DFT results

Formula & Method & Electron effective mass [m_e] \\
\hline
pyrite-type SnN$_2$ & r²SCAN & 0.71 \\